Computed values

formula	space group	case	theory	remark	result
scandium oxyhydroxide	Cmc2₁	-	r2SCAN, of the electrons alone, at long wavelengths	-	refractive index 1.865; birefringence 0.159
cesium hexachlorogermanate	Fm3̄m	-	r2SCAN+rVV10	-	density-of-states mass of the electrons 0.61 mₑ; electron mass in the lightest direction 0.63 mₑ; electron mass in the heaviest direction 0.63 mₑ; electrons' distance to the next band at their edge 4.37 eV; density-of-states mass of the holes 9.20 mₑ; hole mass in the lightest direction 2.72 mₑ
LaScAg2	Fm-3m	-	GGA-PBE	-	theoretical band gap 0.00 eV
SnS doped to 10^18.15 cm⁻³ with sodium, grown at 400 °C in 10^−2.5 bar of hydrogen with the anion chemical potential a fraction 1 of the way from the anion-poor to the anion-rich limit, and subsequently annealed at 275 °C	-	-	VASP (PBEsol)	hydrogen from H2 or its compound with the anion, whichever gives it the lower chemical potential; in holes, at the solubility limit	log10 of the doping limit per cm³ 20.31
germanium diiodide	R3̄	-	DD-r2SCANH with spin-orbit coupling	-	excess of the least direct gap over the band gap by DD-r2SCANH 0.59 eV
NaAgO2	C2/m	-	HSE06 hybrid DFT	-	theoretical band gap 2.25 eV
ScInF6	P312	-	r2SCAN+rVV10	-	theoretical band gap 6.20 eV
GaP, doped with 10^15.3 cm⁻³ Be, grown at 600 °C with anion share 0.57 and 10^−1 bar of hydrogen, annealed at 550 °C	-	-	HSE (33% exact exchange) defect and phase energies in mass action	-	supersaturation -0.896 eV
CsPt₂Si₂	I4/mmm	-	r2SCAN meta-GGA	-	density 7.70 g/cm³; cohesive energy 4.81 eV/atom; states at Fermi level 0.524 per eV per atom
beryllium hydroxide	Cmc2₁	-	HSE06 hybrid DFT	-	theoretical least direct gap 6.22 eV
La2Sb	Pnnm	(110) surface	GGA-PBE	-	surface energy 0.40 J/m²
CuInSe₂ grown at 900 °C with copper share 1 and anion share 1, incorporating 30% CuGaSe₂ and 10^18 zinc dopant atoms per cm³	-	-	VASP (PBEsol with hybrid band edges)	-	log10 of the holes per cm³ 18.23; supersaturation -0.925 eV
BaIr2As2	I4/mmm	-	r2SCAN meta-GGA	-	theoretical band gap 0.00 eV
Br|Ge5|H at −2% strain with 25×10¹² holes per cm²	-	-	our DFT code (LDA, rigid bands)	-	Stark shift of the gap 22 meV; capacitance-equivalent thickness 1.53 nm
CsNaS2	P63/mmc	-	HSE06 hybrid DFT	-	theoretical band gap 2.05 eV
PbAc2I2	P-3m1	-	vdW-DF-cx	-	volume 43.4 Å³ per atom
Cs₂Ni₃Se₄	Fmmm	-	GGA-PBE	-	density 4.90 g/cm³; energy above competing phases -70 meV/atom; cohesive energy 3.57 eV/atom
tantalum oxynitride	P2₁3	-	r2SCAN meta-GGA	-	density 11.17 g/cm³; energy above competing phases 353 meV/atom; cohesive energy 7.02 eV/atom
Al-doped Ge (10^20.2 cm⁻³) grown at 690 °C	-	-	HSE (25% exact exchange in Si, 33% in Ge) defect energies with mass action	an upper limit	log10 of the compensating charge per cm³ 12
SiMe2(NCC(F)F)2, 150 °C	-	-	B3LYP-D3(BJ)	-	saddle energy on oxide 0.37 eV; reaction energy on oxide -0.84 eV
AlSb region 1.5 µm thick with a doping level of 1 × 10¹⁵ cm⁻³	-	-	band-to-band tunnelling in the simulated diode, from HSE06-matched PBE bands	an upper limit	log10 of the tunnelling current at breakdown -20 A/cm²
maslovite (BiPtTe)	-	(110)-oriented surface	r2SCAN meta-GGA	-	work function 4.78 eV
ZrSn₅S₁₂	P2/m	-	HSE06+D3	-	volume 21.8 Å³ per atom
Cu3Au (L12) at Au richness 1	-	-	VASP (PBEsol)	-	share of {100} facets 41.6 %; share of the leading facets 41.6 %; spread of the work function 37 meV; mean surface stress -0.916 N/m
Ga-doped Ge (10^19.63 cm⁻³) grown at 900 °C	-	-	HSE (25% exact exchange in Si, 33% in Ge)	-	acceptor level 0.00983 eV
L21 ThAu₂In	-	(100)-oriented surface	GGA-PBE	-	surface energy 1.07 J/m²
Er4Cu(PO3)(C2O4)2(HPO3)3·8H2O	P1	-	r2SCAN meta-GGA	-	density 3.76 g/cm³; energy above competing phases 136 meV/atom
LiMg2TcH6	R-3	-	r2SCAN meta-GGA	-	magnetic moment 0.00 μB per atom
La₂AuSi	Amm2	-	r2SCAN meta-GGA	-	volume 27.3 Å³ per atom
LaIrAl	Pnma	-	r2SCAN meta-GGA	-	density 9.44 g/cm³; energy above competing phases -39 meV/atom; cohesive energy 5.77 eV/atom; states at Fermi level 0.62 per eV per atom
HoNiSb₂	P4/nmm	-	r2SCAN meta-GGA	4f moments left out	magnetic moment 0.00 μB per atom
SrCdI₃	R3̄	(0001)-oriented surface	r2SCAN+rVV10	-	semilocal ionisation energy 5.20 eV; semilocal electron affinity 3.28 eV